Calculated properties

Crystal, Space group, Theory, Calculated band-gap energy [eV], lab value
ScAu2Sn, "I4/mmm, #139", PBEsol, 0.00, -
AgAlTe2, "Pmn2_1, #31", HSE06, 0.64, "AgAlTe2 (chalcopyrite, I-42d): band gap 2.27 eV (300 K)"